GFN1-xTB (tight binding) predicts that MoWS<sub>2</sub>Se<sub>2</sub> (P3m1, #156) (remark: doubtful: it relaxed to a cell whose proportions differ from the given one's by over 8%) has a volume of 18.1 Å^3/atom.
PW91 predicts that YAlSe3 (P63/mmc) (remark: doubtful: it includes the strain energy of another functional's geometry) has a ΔH<sub>f</sub> of -1.28 eV/atom.
rev-vdW-DF2 gives FeNbSe4 (P-6m2) a net magnetic moment μ of 0.24 μB per atom.
mBJ gives Ge<sub>3</sub>Sn<sub>3</sub>N<sub>8</sub> (Pm, #6) a computed lowest direct band-gap energy E<sub>dir</sub> of 1.843 eV.
GGA-PBEsol predicts that yttrium copper oxide (Y<sub>2</sub>CuO<sub>4</sub>) (I4/mmm, #139) (under an applied pressure of 2 GPa) has a dilatation ΔV/V of -1.254 %.
GGA-PBEsol gives ScAuSn intermetallic (F-43m, #216) (at the lattice parameters of LuAuSn) a shear modulus (VRH average) of 39.29 GPa, a Hill Young's modulus E<sub>H</sub> of 99.21 GPa, a C11 of 108.6 GPa, a C12 of 50.10 GPa, a C44 of 47.90 GPa and a Hill-averaged Poisson ratio of 0.262.
SevenNet-0 (machine-learned potential) gives Sr3Hf2SnO9 (P-3m1) (remark: without LO-TO splitting) a top zone-centre optical mode of 805 cm^-1.
r²SCAN predicts that tungsten molybdenum nitride (WMoN<sub>2</sub>) (Pmm2, #25) (ε = +1.5% along [010], all other strain components zero) has a mean NN distance of 2.182 angstrom, a shortest W nearest-neighbour distance of 2.162 angstrom and a d<sub>max</sub> from W to its first coordination shell of 2.209 angstrom.
r2SCAN+rVV10 predicts that Sc<sub>2</sub>Ge<sub>2</sub>Se<sub>5</sub> (P-3m1, #164) has a volume of 23.4 Å^3/atom.
rigid-ion Morse (force field) predicts that BST50 (BaSrTi<sub>2</sub>O<sub>6</sub>) (P4/mmm, #123) (P4/mmm ordering, 33% unlike pairs) has a volume of 12.4 Å^3/atom.
GGA-PBEsol gives titanium nickel silicide (TiNiSi<sub>2</sub>) (P4/mmm, #123) (uniaxial strain ∥ [001]: +1.6%) a lattice parameter along the a axis of 3.759 angstrom, a cell parameter along the c axis of 3.557 angstrom, a crystal density of 5.378 g cm⁻³, a mean NN distance of 2.587 angstrom, a shortest Ni nearest-neighbour distance of 2.587 angstrom and a d<sub>max</sub> from Ni to its first coordination shell of 2.658 angstrom.
GGA-PBE predicts that potassium gold sulfide (KAu<sub>3</sub>S<sub>2</sub>) (C2/m, #12) (ε<sub>biax</sub> = -1.5% in the (001) plane) has a lattice parameter along the a axis of 18.98 angstrom, a unit-cell edge length b of 4.385 angstrom, a cell parameter along the c axis of 8.782 angstrom, a crystal density of 6.969 g cm⁻³, a mean NN distance of 2.483 angstrom and a shortest K nearest-neighbour distance of 3.246 angstrom.